Simulation summary

[r²SCAN] hexagonal Ba3In5 in P63/mmc, zinc at the indium position (3-fold site), sublattice concentration 1/20: density of electronic states g(E) within roughly 0.4 eV on either side of the Fermi level = 0.480 states/eV per atom
[HSEsol] orthorhombic V11Cr in Cmmm, (010) face, 6.3-Å-thick slab (remark: doubtful: it includes the strain energy of another functional's geometry): surface energy = 2.9 J/m2
[DD-RSH-CAM] K2SrTa2O7 in I4/mmm, F substituting for O (site 1 of 3), 1 in 14 (remark: doubtful): total magnetic moment per cell = 0.000 Bohr magnetons, maximum site-projected spin moment = 0.000 Bohr magnetons
[GGA-PBEsol] Mg6RhBi2 in P-62m, (10-10) surface, 21.1 Å film: surface energy = 0.5 J/m2
[PET-OMAD-S (machine-learned potential)] NaCu2CaYS4 in P-42m: V/N = 23 A^3/atom
[r2SCAN+D3(BJ)] tetragonal SrLa4Pt4 in I4/m, (100) face, 19.1-Å-thick slab: E_vac − E_F = 2.9 eV
[HSE] orthorhombic ScIn2N3 in Immm, (010) face, 4.6-Å-thick slab: ionization potential = 4.6 eV
[GGA-PBEsol] tetragonal HfGeSe in P4/nmm, (100) face, 11.1-Å-thick slab: surface energy = 1.4 J/m2
[GGA-PBEsol] orthorhombic Mn2Si3Ge in Amm2: total magnetic moment per atom = 0.3 Bohr magnetons per atom
[PET-OMat-S (machine-learned potential)] monoclinic Ca2Co5Ge4 in C2/m: heat of formation = -0.3 eV per atom
[r²SCAN] tetragonal SrMg4 in I4/m, (110) face, 20.3-Å-thick slab: surface energy = 0.7 J/m2
[SCAN+rVV10] cubic chromium (Cr) in Im-3m, substitutional cobalt impurity, 6.25% Co doping (remark: doubtful): density of electronic states g(E) within roughly 0.4 eV on either side of the Fermi level = 0.408 states/eV per atom, spin polarisation in the vicinity of the Fermi level = 47.58 %, total magnetic moment per cell = 2.98 Bohr magnetons, maximum site-projected spin moment = 2.060 Bohr magnetons